Q: What does r²SCAN give for a (111) slab of Cu3Au-type Pt3Sn (remark: on (111), nearest to Pt)?
A: The energy of dissociatively adsorbed H2S with adjacent fragments, using the r²SCAN functional is -0.94 eV.

Task: estimate the r²SCAN result for a (001) slab of Mg5Pd2Pt4Tl (space group #123) (remark: on (001), S next to Tl, H to Pd).
Answer: energy of dissociatively adsorbed H2S with adjacent fragments, using the r²SCAN functional -0.51 eV

Q: What does r²SCAN give for a (111) slab of nickel monoboride (space group #63) (remark: on (111), next to B and Ni)?
A: The energy of dissociatively adsorbed H2S with adjacent fragments, using the r²SCAN functional is -1.51 eV.

Q: What does r²SCAN give for a (110) slab of Be3Ni (space group #225) (remark: on (110), nearest to Be)?
A: The energy of dissociatively adsorbed H2S with adjacent fragments, using the r²SCAN functional is -1.46 eV.

Task: estimate the r²SCAN result for a (0001) slab of GeLiNi (space group #194) (remark: on (0001), S next to Li, H to Ni).
Answer: energy of dissociatively adsorbed H2S with adjacent fragments, using the r²SCAN functional -0.59 eV

Task: estimate the r²SCAN result for a (001) slab of BiMg2Pt3 (space group #129) (remark: on (001), S next to Bi, H to Pt).
Answer: energy of dissociatively adsorbed H2S with adjacent fragments, using the r²SCAN functional -0.13 eV

Q: What does r²SCAN give for a (11-20) slab of IrNiSn (space group #194) (remark: on (11−20), S next to Ni and Sn, H to Ir)?
A: The energy of dissociatively adsorbed H2S with adjacent fragments, using the r²SCAN functional is -1.45 eV.

Task: estimate the r²SCAN result for a (0001) slab of Co2Ni (space group #164) (remark: on (0001), next to Ni).
Answer: energy of dissociatively adsorbed H2S with adjacent fragments, using the r²SCAN functional -1.61 eV